adsorbed IrCl(CO)3 on Ir(111) with preadsorbed Zn at 15.5 atoms/nm², supercell area of 1.03 nm² by RPBE//rev-vdW-DF2 (remark: the same calculation in rev-vdW-DF2 missed its lab check on clean surfaces; it may split as it lands) => adsorption energy (negative if bound) -0.06 eV
adsorbed HCHO on Mo(110) with preadsorbed O at 10.7 atoms/nm², supercell area of 1.12 nm² by r2SCAN+rVV10//rev-vdW-DF2 (remark: the same calculation in rev-vdW-DF2 missed its lab check on clean surfaces; the layer has a lower arrangement that the search missed) => adsorption energy (negative if bound) -2.27 eV
CH3OH/Rh(211) precovered with hfac at a density of 1.7 nm⁻², 1.78 nm² cell, hfac: hexafluoroacetylacetonate by RPBE//rev-vdW-DF2 (remark: the same calculation in rev-vdW-DF2 missed its lab check on clean surfaces; the layer has a lower arrangement that the search missed; the search may have missed a lower arrangement of the layer) => adsorption energy (negative if bound) -0.47 eV
Ru(C2H5)Cp(CO)2 adsorbed on Ru(10-15) precovered with 11.8 H per nm², supercell area of 1.69 nm² by optB88-vdW//rev-vdW-DF2 (remark: the same calculation in rev-vdW-DF2 missed its lab check on clean surfaces) => adsorption energy (negative if bound) -1.89 eV